crystal & symmetry & method & result \\
\hline
Tl$_3$SbO$_3$ & P31m, #157 & DFT-HSE06 & theoretical least direct gap 2.61 eV \\
Ca2CdAs2 & Cmc21 & DFT-PBE & density 4.39 g/cm³; energy above competing phases -47 meV/atom; cohesive energy 3.04 eV/atom \\
RbAuMo2F6 & Fm-3m & r2SCAN+U & density 6.29 g/cm³; energy above competing phases 438 meV/atom; states at Fermi level 0.42 per eV per atom \\
LS2 & C2/c, #15 & DFT-r2SCAN & net magnetic moment 0.00 μB/atom \\